Calculated properties

formula & space group & case & functional & remark & result \\
\hline
TiCo4Al3 & No. 139 & - & PBEsol+SOC & - & net magnetic moment μ 0.1 μB/atom \\
Zn2SbV3O8 & No. 166 & - & PBEsol+DMFT & not the ground state & largest long-lived d-shell local moment in the paramagnetic state 2.176 Bohr magnetons; highest instantaneous on-site magnetic moment of the d electrons 2.445 Bohr magnetons \\
Zr6CAs & R-3 & - & DFT-PBEsol & - & density of states within about 0.2 eV of the Fermi energy 0.790 states/eV per atom; polycrystalline shear modulus in the Voigt-Reuss-Hill approximation 32.21 GPa; Young's modulus (Voigt–Reuss–Hill average) 87.75 GPa; c11 159.0 GPa; c12 73.77 GPa; c13 75.65 GPa \\
AsP3 & No. 160 & -0.75% biaxial strain in the (0001) plane & rev-vdW-DF2 & doubtful: it relaxed to a cell whose proportions differ from the given one's by over 8% & density of states within about 0.2 eV of the Fermi energy 0.182 states/eV per atom; mean Fermi velocity ⟨vF⟩ 6.535 10⁵ m/s; E_strain 0.985 meV/atom; ⟨σ∥⟩ (tension positive) -1.037 GPa \\
nevskite (bismuth monoselenide) & - & +0.75% uniaxial strain along [1-100] & SevenNet-l3i5+D3(BJ) (machine-learned potential) & - & E_strain 0.160 meV/atom; applied uniaxial stress (σ > 0 for tension) 0.235 GPa \\
SnNi4S4 & No. 121 & - & DFT (r2SCAN) & - & density of states within about 0.2 eV of the Fermi energy 0.715 states/eV per atom \\
SnZn4Se5 & No. 119 & - & DFT (r2SCAN) & - & hole effective mass (harmonic mean over directions) 0.834 m_0 \\
Ge2CuS3 & No. 164 & - & PET-OMAD-S (machine-learned potential) & - & c44 21.61 GPa; νH 0.375; longitudinal acoustic velocity (polycrystalline average) 4.862 km s⁻¹; shear sound speed (polycrystalline) 2.173 km s⁻¹; Debye temperature from elastic constants 285.2 K \\
Cs5AgO2Te & No. 123 & - & MACE-MPA-0 (machine-learned potential) & - & c44 5.58 GPa; νH 0.316; longitudinal acoustic velocity (polycrystalline average) 2.601 km s⁻¹; shear sound speed (polycrystalline) 1.349 km s⁻¹; Debye temperature from elastic constants 131.3 K \\
VPt7 & No. 225 & at 2 GPa & optPBE-vdW & - & mean atomic volume 15 Å^3/atom \\
C15 CaPt2 & - & - & r2SCAN+rVV10 & - & mean atomic volume 19 Å^3/atom \\
FeSbSe & P21/c & - & hybrid DFT (HSE06) & - & mean atomic volume 18 Å^3/atom \\
SrMnAs & No. 129 & at 4.5 GPa & DFT-PBEsol & - & a-axis lattice constant 3.852 Å; c-axis length 8.140 Å; theoretical density 5.980 g/cc; mean distance to the closest neighbouring atom 2.594 Å; average distance from the As site to its 4 nearest neighbors 2.394 Å \\
TiPtTe4 & P2/m & at 0.5 GPa & LAK & - & density of states within about 0.2 eV of the Fermi energy 0.478 states/eV per atom \\
Ca2Co2N3 & No. 12 & - & PBEsol+DMFT & - & largest long-lived d-shell local moment in the paramagnetic state 0.499 Bohr magnetons; highest instantaneous on-site magnetic moment of the d electrons 1.674 Bohr magnetons; quasiparticle mass enhancement 1/Z 1.589 \\
TlGaF6 & R-3 & - & DFT-PBEsol & - & mean atomic volume 14 Å^3/atom \\
Sr4PBiO & No. 107 & - & hybrid DFT (HSE06) & - & a-axis lattice constant 4.886 Å; c-axis length 17.26 Å; theoretical density 4.889 g/cc; mean distance to the closest neighbouring atom 2.754 Å \\
ordered K0.4Na0.6Br & No. 12 & - & DFT (LDA) & doubtful: it includes the strain energy of another functional's geometry & E_form -1.8 eV/atom \\
SnNi2SeS2 & No. 12 & - & r2SCAN-L & doubtful: it includes the strain energy of another functional's geometry & E_form -0.4 eV/atom \\
ScVO3 & No. 62 & +1% uniaxial strain along [010] & hybrid DFT (HSE06) & - & computed Eg 2.4 eV \\
RbSbSeTe & No. 160 & - & DFT (r2SCAN) & - & mean atomic volume 34 Å^3/atom \\
Ca5P8 & C2/m & -1% biaxial strain in the (001) plane & hybrid DFT (HSE06) & doubtful & electron effective mass m* 0.46 m_0 \\
C6H14O5 & No. 5 & at 1.5 GPa & DFT (LDA) & - & computed Eg 5.6 eV \\
InSiS3 & P-31m & +2% uniaxial strain along [1-100] & r2SCAN+D3(BJ) & - & mean atomic volume 22 Å^3/atom \\